WC predicts that RhKF6 in R-3 (15 GPa) has a mean density of states in a window of roughly ±0.2 eV centred on EF of 0.648 states/eV per atom, an electron spin polarization in an energy window around EF of -99.44 % and a largest local spin magnetic moment μ_spin of 1.148 μ_B. DFT-HSE06 predicts that ZnV4C2P in P-6m2 has a mean density of states in a window of roughly ±0.2 eV centred on EF of 0.306 states/eV per atom. DFT-r2SCAN predicts that HgAu2GeTe4 in I-42m (uniaxial strain ∥ [100]: -1%) has a mean density of states in a window of roughly ±0.2 eV centred on EF of 0.107 states/eV per atom, an E_strained − E_unstrained of 0.259 meV/atom and a σ_uniaxial (tensile > 0) of -0.259 GPa. DFT (LDA) gives Al3CuRu2 in Cmmm a mean density of states in a window of roughly ±0.2 eV centred on EF of 0.321 states/eV per atom. DFT-r2SCAN gives Hf2TiN2 in R3m (on the lattice of Hf2ZrN2) a mean density of states in a window of roughly ±0.2 eV centred on EF of 0.617 states/eV per atom, an orientationally averaged unscreened plasma frequency of 2.534 eV, a Drude plasma frequency for light polarized in the basal plane of 2.491 eV, an intraband plasma energy for polarisation parallel to the c axis of 2.617 eV, an orientation-averaged ρλ product of 23.15 10⁻¹⁶ Ω m² and a product of resistivity and electron mean free path in the ab plane of 24.26 10⁻¹⁶ Ω m². r²SCAN-L gives Y4C2SbP in P-6m2 (on the lattice of Sc4C2SbP) a mean density of states in a window of roughly ±0.2 eV centred on EF of 0.318 states/eV per atom. DFT-r2SCAN predicts that InAuMg4 in I422 has a mean density of states in a window of roughly ±0.2 eV centred on EF of 0.332 states/eV per atom. DFT-PBEsol predicts that ordered Ca2Pd2Zn0.5Cd0.5 in C2/m has a mean density of states in a window of roughly ±0.2 eV centred on EF of 0.414 states/eV per atom, a Hill-averaged shear modulus GH of 28.57 GPa, a VRH-averaged elastic modulus E of 75.34 GPa, a Poisson's ratio (Hill) of 0.319, a longitudinal sound velocity vl (polycrystalline) of 4.251 km s⁻¹ and a polycrystalline transverse sound velocity of 2.194 km s⁻¹.